Calculated properties

GaCu (P3m1, No. 156) | PBEsol | ΔEf 0.0 eV/atom
Si2CSn (Fmm2) | PBE | ΔEf 0.4 eV/atom
delafossite CuGaO2 (R-3m) | PBEsol | ΔEf -1.4 eV/atom
NaN₃ (R-3m, No. 166), started as R-3m | vdW-DF-C09 | ΔEf -0.4 eV/atom; vs measured: formation enthalpy = 21.71 kJ/mol (298 K)